r2SCAN gives trigonal Y2Au12Si7 (space group #147) a field gradient Vzz (Y) of -2.62 ×10²¹ V/m² and a field gradient's asymmetry (Y) of 0.00.

r²SCAN+U gives Co2TeO3 (space group C2/c) a field gradient Vzz (Co) of 5.82 ×10²¹ V/m², a field gradient's asymmetry (Co) of 0.94, a quadrupole coupling size (Co) of 59.1 MHz, a highest NQR line (Co) of 11.5 MHz, a field gradient Vzz (Te) of -115 ×10²¹ V/m² and a field gradient's asymmetry (Te) of 0.41.

r2SCAN gives tetragonal Sr2Rh3PtGa4 (space group #115) a field gradient Vzz (Sr) of 0.27 ×10²¹ V/m², a field gradient's asymmetry (Sr) of 0.23, a quadrupole coupling size (Sr) of 1.98 MHz and a highest NQR line (Sr) of 0.329 MHz.

r2SCAN predicts that monoclinic WMnB (space group #12) has a field gradient Vzz (W) of 10.5 ×10²¹ V/m², a field gradient's asymmetry (W) of 0.27, a field gradient Vzz (Mn) of -1.26 ×10²¹ V/m², a field gradient's asymmetry (Mn) of 0.09, a quadrupole coupling size (Mn) of 10.0 MHz and a highest NQR line (Mn) of 3.01 MHz.